First-principles data

zirconia in Pca21, orthorhombic, polar orthorhombic phase (b < c < a), tension in the [100] direction, other stresses zero by r²SCAN -> lowest vibrational frequency of a small supercell strained 4.4% in tension (rigid translations removed, imaginary shown as negative) 3.59 THz
amorphous oxide with a metal composition of In:Ga:Zn = 10:1:1, O atom (bonded to 3 In and 1 Zn; 3.46 Å from the defect) at an O vacancy (charge 0; the missing O was bonded to 4 In; nearest metals In at 1.8 Å, In at 2.0 Å, In at 2.4 Å, In at 2.7 Å and In at 3.9 Å) by r²SCAN (remark: such values missed their lab check; a learned potential made the glass) -> C_Q(¹⁷O) 4.76 MHz, quadrupolar asymmetry parameter η_Q 0.12
AlN in P63mc, interstitial H at the threading edge (a-type) dislocation, Burgers vector 1/3⟨11-20⟩, line along [0001], glide plane (1-100), core structure: 4 ring, one defect per 10.0 Å of line by dielectric-dependent r²SCAN hybrid on r²SCAN geometries (remark: the same calculation in r2SCAN missed its lab check in Si; the clean core has a lower form, which was corrected for; the core shifts or is rebuilt, so it depends on the defects' spacing) -> dislocation binding energy of the defect with charge +1, positive if attractive 2.24 eV
gaseous Si(vinyl)Cl3, name: trichloro(vinyl)silane by binary-encounter-Bethe (BEB) theory on G0W0 levels//ωB97X-D3(BJ) (remark: not checked against measurements) -> total ionization cross section at an incident electron energy of 12 eV 0.146 Å², total ionization cross section at an incident electron energy of 15 eV 2.11 Å², total ionization cross section at an incident electron energy of 20 eV 6.37 Å², total ionization cross section at an incident electron energy of 30 eV 12.3 Å², total ionization cross section at an incident electron energy of 50 eV 16.9 Å², total ionization cross section at an incident electron energy of 70 eV 17.7 Å²
Si(111)-(2×2) with adatoms and rest atoms and 3.9 HBr nm⁻² adsorbed on the initially clean surface, removal of one surface atom as SiBr4(g), 1.53 nm² supercell by RPBE//r²SCAN+rVV10 (remark: not checked against measurements; a rebuilt layer, which a real surface needn't reach; an upper bound) -> ΔE_removal at the most favorable site found, with any ligands drawn from the surface 3.17 eV
Si-O scission of Si(CF3)(OH)2-OSiH3 by OH⁻ in water, modelling a low-k film or a silane-derived monolayer, 3 additional explicit water molecules, 1 M etchant, associative mechanism by r²SCAN-D4/SMD//B3LYP-D4 (remark: this method missed its lab check) -> free energy of the pre-reaction complex with respect to the isolated reactants at 25 °C -40.1 kJ/mol, free energy of TS1 with respect to the isolated reactants at 25 °C (Si–O formation with 2 H transfers) 7.7 kJ/mol, Gibbs energy of the addition intermediate at 25 °C measured from the isolated reactants -46.5 kJ/mol, Gibbs energy of the Si–O cleavage transition state (TS2) at 25 °C measured from the reactants at infinite separation -5.7 kJ/mol, free energy of the product complex with respect to the isolated reactants at 25 °C -34.8 kJ/mol
near-surface outward diffusion of atomic F in the Sc-terminated ScSi(010) slab, c < a < b, 10.3 F nm⁻² adsorbed layer with 6 atoms per cell, most weakly bound atom from its lowest-energy site at depth 2.15 to 4.3 Å to its lowest-energy site at depth 0 to 2.15 Å, other atoms of the layer left on the surface by BEEF-vdW + harmonic transition-state theory on rescaled rev-vdW-DF2 geometries and vibrations (remark: not checked against measurements; a whole plane shifted sideways, so it may depend on the slab's size; the saddle leads to a state with a displaced host atom; the saddle leads to a state with another adatom moved) -> log10 of the rate coefficient in 1/s at 200 °C 1.7, log10 of the rate coefficient in 1/s at 300 °C 3.7, log10 of the rate coefficient in 1/s at 400 °C 5.1
a shorted capacitor of wurtzite Al0.86Sc0.14N (0001) between WSi2(110) electrodes, 8 cation planes thick, ordered alloy with zigzag chains of the rarer cation, tetragonal WSi2 strained to fit the film, abrupt single-domain model by RPBE on r²SCAN+rVV10 geometries (remark: the same calculation in r2SCAN+rVV10 missed its lab check; the electrode is strained by up to 7.7%; an electrode reconstructed; includes any change in the interface's bonding) -> n-type SBH difference between polarization states (away from minus toward the electrode) -0.41 eV
loss of one Cl atom from adsorbed SiCl2 to the surface, forming SiCl* and Cl*, on Si-terminated Mo5Si3(110) by harmonic transition-state theory on RPBE//rev-vdW-DF2 -> log10(k_1/s⁻¹), forward step, T = 200 °C 3.2, log10(k_1/s⁻¹), forward step, T = 300 °C 4.8, log10(k_1/s⁻¹), forward step, T = 400 °C 6.0, 300 °C reverse rate constant per site at unit coverages, log10(k/s⁻¹) 3.1, log10 of the reactive sticking coefficient at 300 °C 0.0
IGZO in P2/m, monoclinic, rhenium atom occupying a gallium lattice site, Ga and Zn ordered in rows, charge +1, spin 3/2, about C1 symmetry, nucleus: Ga with 5 O at 1.85 to 2.21 Å, 3.5 Å from the atom with the most spin by DD-PBE0 on HSE06 geometries (remark: the isotropic part lacks core polarization) -> ⁶⁹Ga isotropic hyperfine coupling 72.0 MHz, axial hyperfine coupling constant b of ⁶⁹Ga (with A∥ = a + 2b) 2.55 MHz
fluorite calcium fluoride, oxygen-vacancy pair (O_F–V_F), charge -1, C2v symmetry, local vibrational mode: the highest of 3 by r²SCAN -> ν_harm(¹⁸O) − ν_harm(¹⁶O) for isotopic substitution of the defect O -18.6 cm-1
C-type yttrium oxide, silicon-vacancy pair (Si_Y–V_O), charge +3, on the Y site with 6 O at 2.25 to 2.33 Å, atom: O with 1 Si at 1.67 Å and 3 Y at 2.37 to 2.94 Å, 1.7 Å from the defect by r²SCAN -> ground-state Bader charge of O -1.60 e, O Bader charge variation ΔQ with respect to the perfect lattice -0.13 e
B(ads) on the Si-terminated (011) face of PtSi, a, b, c labelled so that b < a < c, 1.3 B atoms per square nanometre, lowest-energy site by BEEF-vdW on rescaled rev-vdW-DF2 geometries (remark: the same calculation in rev-vdW-DF2 missed its lab check on pure metals; metastable, as a structure with a displaced host atom lies lower) -> ΔE_B = E(B*) + (3/2) E(H2, gas) − E(*) − E(BH3, gas) 0.52 eV
α-cristobalite SiO2(101) with 4.9 single silanols per nm², reaction O-Sb(OEt)2* + H2S → O-Sb(OEt)(SH)* + EtOH (co-reactant's ligand exchange; following O-H* + Sb(OEt)3 → O-Sb(OEt)2* + EtOH; the grafted Sb is bonded to one O of the surface), 1.63 nm² cell by transition-state theory on HSE06-D3(BJ)//r²SCAN+rVV10 (remark: r2SCAN+rVV10 missed its lab check on barriers) -> lg(r/s⁻¹) per free surface site, gas → TS, 1 Torr, 100 °C 1.3, lg(r/s⁻¹) per free surface site, gas → TS, 1 Torr, 200 °C 1.3, lg(r/s⁻¹) per free surface site, gas → TS, 1 Torr, 300 °C 1.4, lg(r/s⁻¹) per free surface site, gas → TS, 1 Torr, 400 °C 1.4, log10 of the rate coefficient in s⁻¹ for crossing the barrier out of the adsorbed state at 100 °C 5.8, log10 of the rate coefficient in s⁻¹ for crossing the barrier out of the adsorbed state at 200 °C 6.9
Ru in P63/mmc, in shear on (10-11) along [-12-10], other stresses relaxed by r²SCAN -> energy increase ΔE relative to the unsheared crystal at 1.4% shear strain 1.7 meV atom⁻¹, energy increase ΔE relative to the unsheared crystal at 3.5% shear strain 10.3 meV atom⁻¹, energy increase ΔE relative to the unsheared crystal at 7% shear strain 40.9 meV atom⁻¹, energy increase ΔE relative to the unsheared crystal at 10.5% shear strain 89.4 meV atom⁻¹
reaction MoO2(acac)2* → MoO2(acac)* + acac* on Mo(110) precovered with 14.3 Zn per nm², 1.75 nm² cell, acac: acetylacetonate by harmonic transition-state theory on r²SCAN+rVV10//rev-vdW-DF2 (remark: the same calculation in rev-vdW-DF2 missed its lab check on clean surfaces' barriers; DFT didn't follow the whole path; may be too fast, as any rise to the separated fragments isn't counted) -> log10(k_1/s⁻¹), forward step, T = 200 °C 2.5, log10(k_1/s⁻¹), forward step, T = 300 °C 4.4, log10(k_1/s⁻¹), forward step, T = 400 °C 5.8, log10 of the reactive sticking coefficient at 300 °C 0.0